DFT results

Formula; Symmetry; System; Functional; Remark; Result; expt.
ordered HfSn₀.₅Si₀.₅O₄; I4̄m2; -; mBJ; -; "computed largest gap near EF 5.296 eV; computed highest occupied to lowest unoccupied eigenvalue gap 5.296 eV"; -
titanium oxide (TiO₂); Pnma; (001) surface, t_film = 13.5 Å; DFT (PBEsol); -; "average nearest-neighbor distance 1.832 Å; slab thickness d between the centres of the outermost atoms 12.26 Å; shortest interatomic distance d_min 1.773 Å"; -
NiCuSe₂S₂; P2/m; (110) surface, t_film = 8.7 Å; DFT (PBE); -; WF 4.92 eV; -
Co2NiAl; I4/mmm; Cd substituting for Al, 11.1% Cd; DFT (PBE); -; "density of electronic states g(E) within roughly 0.4 eV on either side of the Fermi level 1.132 states/eV per atom; spin polarisation near the Fermi level -66.82 %; net magnetic moment of the simulation cell (spin only) 29.05 μB; highest spin moment of any atom 1.460 μB"; -
ordered Hf₀.₂₅Zr₀.₇₅O₂; Pmm2; F_O defect (site 6 of 6), 6.25% F substitution; DFT (PBE); -; "a 3.600 Å; b 7.304 Å; c 5.224 Å; avg. dopant–NN distance (2 neighbors) 2.197 Å; atomic volume change ΔΩ/Ω0 0.278 %"; -
intermetallic Mn₂PtNi₅; P4/mmm; Va_Ni[0] defect (next to 4 Mn, 6 Ni and 2 Pt), 32 atoms/cell; DFT (PBEsol); doubtful; "density of electronic states g(E) within roughly 0.4 eV on either side of the Fermi level 1.042 states/eV per atom; spin polarisation near the Fermi level 14.00 %"; -
intermetallic ScAl₃; P4/mmm; Ge_Al defect (site 1 of 2), biaxial ε∥ = -1.5% on (001), 16.7% Ge; RPBE; -; density of electronic states g(E) within roughly 0.4 eV on either side of the Fermi level 0.426 states/eV per atom; -
Y₄Al₂SnPbSi₄; P1̄; -; AM05; -; "density of electronic states g(E) within roughly 0.4 eV on either side of the Fermi level 0.416 states/eV per atom; formation energy referenced to the C2/m phases of Y₂AlSnSi₂ and Y₂AlPbSi₂ 2.367 meV per atom"; -
ordered AlAs₀.₅Sb₀.₅; R3m; As_Al[0] defect (next to 3 As and 1 Sb), 28 atoms/cell; HSE06@PBE; -; "computed largest gap near EF 1.209 eV; computed highest occupied to lowest unoccupied eigenvalue gap 1.209 eV"; -
Ta; -; (001) slab, thickness: approx. 10 Å; DFT (PBEsol); -; computed energy band gap 0.00 eV; -
ordered NiGe₀.₅Si₀.₅; Pmc2₁; -; DFT (PBE); -; density of electronic states g(E) within roughly 0.2 eV on either side of the Fermi level 0.302 states/eV per atom; -
scandium indium oxide (ScInO₃); R3c; -; DFT (PBEsol); -; "lowest optical-branch frequency at the BZ center (negative for an imaginary mode) 141.7 cm^-1; relative permittivity εr (electronic contribution, averaged over directions) 4.788"; -
Sn₃Si₈Ge; P31m; Va_Si[0] defect (next to 1 Ge and 3 Sn), 36 atoms/cell; r2SCAN meta-GGA; -; "mean radial shift ⟨Δr⟩ of the defect's first neighbours (negative if inward) -0.312 Å; largest displacement of a host atom 0.360 Å"; -
BN; Fmm2; -; DFT-LDA; -; average electron effective mass 0.47 mₑ; -
ordered Mg₀.₅Zn₀.₅Ga₂O₄; F4̄3m; Va_Ga[0] defect, 28 atoms/cell; DFT (PBEsol); -; "mean radial shift ⟨Δr⟩ of the defect's first neighbours (negative if inward) 0.192 Å; largest displacement of a host atom 0.224 Å"; -
platinum nickel silicide (PtNi₃Si₄); R3; -; DFT (PBE); -; "a 6.561 Å; c 8.000 Å"; -
As₂Si₃O₉; P6₃/m; Va_As[0] defect, 28-atom cell, μi = μi(pure element); MACE-MPA-0+D3(BJ) (machine-learned potential); -; formation energy 7.84 eV; -
ordered Ge₀.₄Si₀.₆; Cm; Si_Ge[0] defect (next to 4 Ge), 30 atoms/cell; r2SCAN+rVV10; doubtful: the k-points may have missed a band edge, or a crossing of bands; "computed largest gap near EF 0.764 eV; computed highest occupied to lowest unoccupied eigenvalue gap 0.764 eV"; -
ordered Ga₀.₅Al₀.₅Sb; R3m; (112̄0) surface, t_film = 4.4 Å; PBE+D3(BJ); -; CBM depth below vacuum 3.79 eV; -
Si2CGe; Pmn21; -; DFT (PBEsol); -; "a 3.382 Å; b 7.172 Å; c 4.876 Å; theoretical density 3.955 g/cm^3; average nearest-neighbor distance 2.020 Å; shortest interatomic distance d_min 1.911 Å"; -
intermetallic TaRu; R3̄m; (112̄0) surface, t_film = 4.4 Å; DFT (PBEsol); -; surface energy per unit area 2.68 J m-2; -
YSeH; P-6m2; -; HSE06@PBE; -; computed Eg (direct) 2.842 eV; -
Si; -; (001) surface, 9.5 Å slab, dangling bonds saturated with H; HSE06@PBE; -; computed Eg (direct) 1.959 eV; bulk Si (Fd-3m): smallest direct gap = 3.4 eV (298 K, at Γ)
ordered SiSe₁.₅S₀.₅; -; nanosheet; DFT (PBE); -; formation enthalpy -0.50 eV/atom; -